LaYAl2O6 in No. 155, +3.6% axial strain in the [11-20] direction / PBEsol (remark: doubtful: the cells may differ in a second way, such as a distortion that only some of them made, so their differences needn't come from the stated change) / hole effective mass (harmonic mean over directions): 1.047 m0 / energy relative to the unstrained structure: 11.16 meV per atom
Hf2ZrSiSe8 in Cm / PBE / hole effective mass (harmonic mean over directions): 1.474 m0
TlSe-type KInS2 in I4/mcm, on the lattice of TlInS2 / PBEsol / hole effective mass (harmonic mean over directions): 0.980 m0
MgCdPI in No. 156 / PBE+D3(BJ) (remark: doubtful) / hole effective mass (harmonic mean over directions): 0.135 m0
ZrSnHf2Si4O16 in No. 71, under biaxial strain of -1.2% in the (001) plane / PBE / hole effective mass (harmonic mean over directions): 1.760 m0 / energy relative to the unstrained structure: 3.927 meV per atom / mean in-plane stress (negative in compression): -5.155 GPa
Cd2MnZnTe4 in No. 8 / PBEsol / hole effective mass (harmonic mean over directions): 0.155 m0 / largest atomic spin magnetic moment: 4.202 Bohr magnetons
Zn8S5Se3 in P3m1, -1% uniaxial strain along [1-100] / r²SCAN / hole effective mass (harmonic mean over directions): 0.467 m0 / energy relative to the unstrained structure: 0.658 meV per atom / σ_uniaxial (tensile > 0): -0.939 GPa
Ruddlesden-Popper Sr2ZrO4, under an applied pressure of 8 GPa / PBEsol (remark: doubtful) / hole effective mass (harmonic mean over directions): 1.462 m0
BaCaZr2O6 in No. 38 / LDA / hole effective mass (harmonic mean over directions): 1.820 m0
CsCl-type CsI in Pm-3m, at 2 GPa / PBE / hole effective mass (harmonic mean over directions): 0.825 m0
Si3Ge3N8 in Pm, -0.75% biaxial strain in the (001) plane / PBEsol (remark: doubtful) / hole effective mass (harmonic mean over directions): 1.463 m0
KLiNb2O6 in No. 5, under biaxial strain of +2.4% in the (001) plane / r²SCAN (remark: doubtful) / hole effective mass (harmonic mean over directions): 1.985 m0
Ge5SSeTe3 in Cm, +3% uniaxial strain along [010], other dimensions held / PBE / hole effective mass (harmonic mean over directions): 0.209 m0 / energy relative to the unstrained structure: 5.720 meV per atom / σ_uniaxial (tensile > 0): 2.476 GPa
lanthanum tantalate in No. 115 / PBE (remark: doubtful) / hole effective mass (harmonic mean over directions): 6.261 m0
K3Cl2Br in No. 164, under biaxial strain of +2% in the (0001) plane / SCAN / hole effective mass (harmonic mean over directions): 1.436 m0
GeSi2O6 in C2, +2.4% uniaxial strain along [001] / PBEsol (remark: doubtful) / hole effective mass (harmonic mean over directions): 3.889 m0
SnO, sheet, -3% uniaxial strain along a shortest lattice vector / LDA (VWN) / hole effective mass (harmonic mean over directions): 2.961 m0
GaB3N3P in No. 25 / GFN1-xTB (tight binding) (remark: doubtful) / hole effective mass (harmonic mean over directions): 0.539 m0
HfZrGe2O8 in No. 35 / PBEsol / hole effective mass (harmonic mean over directions): 1.918 m0
Li8SiGeO8 in No. 38 / GLLB-SC (remark: doubtful) / hole effective mass (harmonic mean over directions): 4.051 m0
Zr3Sn3N8 in No. 44 / PBE / hole effective mass (harmonic mean over directions): 0.695 m0 / G_VRH: 79.29 GPa / Hill Young's modulus EH: 206.8 GPa
hafnium titanate in No. 119, under biaxial strain of +2.4% in the (001) plane / r²SCAN / hole effective mass (harmonic mean over directions): 2.148 m0
KNbO3 in Pm-3m, -1.6% uniaxial strain along [111] / PBE (remark: doubtful) / hole effective mass (harmonic mean over directions): 1.509 m0
chromium oxybromide, 2D form / r²SCAN / hole effective mass (harmonic mean over directions): 0.822 m0 / largest atomic spin magnetic moment: 2.453 Bohr magnetons